Computed values

We ran r²SCAN+rVV10//rev-vdW-DF2 on Si2Cl6* on Si-terminated C54-TiSi2(111) precovered with 8.8 Si*/nm² (1.36 nm² cell) (remark: the same calculation in rev-vdW-DF2 missed its lab check on clean surfaces) and found that its surface binding energy of the adsorbate, Eb (negative if bound) is -0.54 eV and its shift in adsorption energy vs. the clean surface (positive if weaker) is -0.04 eV.

When CHF3 on the wurtzite ZnO (10-10) surface, bare (coverage 0.75 per nm², intact) is calculated with r²SCAN+rVV10 (remark: not checked against measurements), the adsorption energy, negative when adsorption is favourable is -0.62 eV.